Simulation summary

With PBEsol, we obtain for As$_3$Lu$_4$P [Pm$\bar{3}$m] a bulk modulus K of 90 GPa.
With PBE, we obtain for BSc$_3$Tl [Pm$\bar{3}$m] (remark: doubtful: differences from other cells or methods may come from unequal k-meshes, smearings or other settings) a bulk modulus K of 77 GPa.